A neutral C interstitial in YPd3Al2 (space group P63/mmc) (36-atom cell) was studied in HSE, where its density of states within about 0.4 eV of the Fermi level equals 0.349 states/eV per atom.
Cu3BiTe4 (space group Fmm2) was studied in r²SCAN, where its density of states within about 0.4 eV of the Fermi level equals 0.524 states/eV per atom.
In experiments on MnAlGe (P4/nmm), the ordered moment is 1.7 μB (Cu2Sb type, for Mn, M(I) site). Cu2Sb-type MnAlGe (space group P4/nmm) was studied in r²SCAN, where its density of states within about 0.4 eV of the Fermi level equals 0.353 states/eV per atom, its spin polarisation near the Fermi level equals 32.89 % and its largest spin moment on one atom equals 2.638 μB.
Nb3TaCo4Si4 (space group Pmm2) was studied in r²SCAN, where its density of states within about 0.4 eV of the Fermi level equals 0.666 states/eV per atom, its spin polarisation near the Fermi level equals -22.72 % and its largest spin moment on one atom equals 1.382 μB.
Ag_{Ir} (next to 12 Ir) in NbIr7 (space group Fm-3m) (on 1 of 28 sublattice sites) was studied in r²SCAN+SOC, where its density of states within about 0.4 eV of the Fermi level equals 0.705 states/eV per atom.
Hf5TaC6 (space group C2/m) was studied in r²SCAN, where its density of states within about 0.4 eV of the Fermi level equals 0.153 states/eV per atom.
MgNi2In (space group P4/mmm) was studied in GGA-PBEsol, where its density of states within about 0.4 eV of the Fermi level equals 0.554 states/eV per atom.
Sn_{Ga} in Rh7Ga (space group Fm-3m) (on 1 of 4 sublattice sites) was studied in SOGGA11, where its density of states within about 0.4 eV of the Fermi level equals 1.114 states/eV per atom.
Pd_{Li}⁰ in LiPd2 (space group Fd-3m) (24 atoms/cell) was studied in LAK, where its density of states within about 0.4 eV of the Fermi level equals 0.551 states/eV per atom.
Within GGA-PBEsol, Ca4La3YIr4Zn4 (space group C2) is found to have a density of states within about 0.4 eV of the Fermi level of 0.644 states/eV per atom and an energy of mixing from CaLaIrZn and CaYIrZn in the Amm2 structure of 0.280 meV/atom.
Within HISS, RhSn2 (space group I4/mcm) is found to have a density of states within about 0.4 eV of the Fermi level of 0.267 states/eV per atom.
V_{Ti}⁰ (11-fold site) in Ti5Ni4P4 (space group P-1) (26 atoms/cell) was studied in GGA-PBEsol (remark: doubtful: it relaxed to a cell whose proportions differ from the given one's by over 8%), where its density of states within about 0.4 eV of the Fermi level equals 0.708 states/eV per atom.
Within HSE, Ge_{Al}⁰ in Ca2Zn4AlGe3 (space group P-4m2) (40 atoms/cell) is found to have a density of states within about 0.4 eV of the Fermi level of 0.152 states/eV per atom.
V_{Ru}⁰ (8-fold site) in Ru2RhNi2Al5 (space group P4mm) (40 atoms/cell) was studied in r²SCAN-L, where its density of states within about 0.4 eV of the Fermi level equals 0.406 states/eV per atom.
VCr7 (space group Cmmm) was studied in optPBE-vdW, where its density of states within about 0.4 eV of the Fermi level equals 0.669 states/eV per atom.
Within HSE03, HfZrNb2N4 (space group P-1) is found to have a density of states within about 0.4 eV of the Fermi level of 0.217 states/eV per atom.
BaGaGe (space group P63/mmc) was studied in WC, where its density of states within about 0.4 eV of the Fermi level equals 0.465 states/eV per atom.
C_{O} (next to 2 Ga and 1 Ir) in IrGaO4 (space group I41md) (dopant: C, 3.12%) was studied in HSE, where its density of states within about 0.4 eV of the Fermi level equals 0.143 states/eV per atom.
Within rMGGAC, a neutral Ca-on-Ru antisite in CaRu2BGe2 (space group P4/mmm) (24-atom cell) is found to have a density of states within about 0.4 eV of the Fermi level of 0.285 states/eV per atom.
Within HSE, N_{O} (4-fold site) in Ni3O8 (space group R-3) (on 1 of 24 sublattice sites) (remark: not the ground state) is found to have a density of states within about 0.4 eV of the Fermi level of 0.144 states/eV per atom, a spin polarisation near the Fermi level of 100 %, a net spin moment of the cell of 11 μB and a largest spin moment on one atom of 1.560 μB.
Ag_{Cd} in Cd2SnSiAs4 (space group I-42m) (on 1 of 8 sublattice sites) was studied in GGA-PBEsol, where its density of states within about 0.4 eV of the Fermi level equals 0.216 states/eV per atom.
Within GGA-PBEsol, Au_{In}⁰ (4-fold site) in In2CuAu3Sn3 (space group P3m1) (36 atoms/cell) is found to have a density of states within about 0.4 eV of the Fermi level of 0.356 states/eV per atom.
V_{B}⁰ (site 2 of 2) in Ta4B3Sn (space group P63/mmc) (48 atoms/cell) was studied in r²SCAN+SOC, where its density of states within about 0.4 eV of the Fermi level equals 0.269 states/eV per atom.
Within r²SCAN, Ba2Sr3In5Sn (space group P-6m2) is found to have a density of states within about 0.4 eV of the Fermi level of 0.365 states/eV per atom.
A neutral Ni vacancy in Fe5PtPdNi (space group Pmm2) (32-atom cell) was studied in r²SCAN (remark: doubtful: the average over energy may be far from the value at the Fermi level itself, and can even change the other way), where its density of states within about 0.4 eV of the Fermi level equals 0.665 states/eV per atom.
BaMgAu2Al2 (space group P-3m1) was studied in r²SCAN, where its density of states within about 0.4 eV of the Fermi level equals 0.396 states/eV per atom.
Within HSE, Ge_{Sn} in Sc4Au3Sn (space group R-3m) (on 1 of 4 sublattice sites) is found to have a density of states within about 0.4 eV of the Fermi level of 0.437 states/eV per atom.
Bi_{Sb} (8-fold site) in USb2 (space group P4/nmm) (on 1 of 16 sublattice sites) was studied in vdW-DF2, where its density of states within about 0.4 eV of the Fermi level equals 1.670 states/eV per atom, its net spin moment of the cell equals 0.001 μB and its largest spin moment on one atom equals 1.952 μB.
AuAs2OF11 (space group P1) (middle pair) was studied in r²SCAN+D3(BJ), where its density of states within about 0.4 eV of the Fermi level equals 0.011 states/eV per atom and its interaction energy of the pair (negative for attraction) equals -0.021 eV.
Within r²SCAN, a neutral Y vacancy (next to 3 Hf, 12 Ni and 1 Y) in Y3HfNi8 (space group R3m) (36-atom cell) is found to have a density of states within about 0.4 eV of the Fermi level of 0.755 states/eV per atom.
Mn2FePtNi4Pd4 (space group P1) was studied in WC, where its density of states within about 0.4 eV of the Fermi level equals 0.808 states/eV per atom, its spin polarisation near the Fermi level equals -28.10 % and its largest spin moment on one atom equals 3.806 μB.
Fe_{Ru} in Ru2CoNi2Al5 (space group P4/mmm) (on 1 of 8 sublattice sites) was studied in r²SCAN, where its density of states within about 0.4 eV of the Fermi level equals 0.396 states/eV per atom, its spin polarisation near the Fermi level equals -1.85 %, its net spin moment of the cell equals 5.078 μB and its largest spin moment on one atom equals 2.685 μB.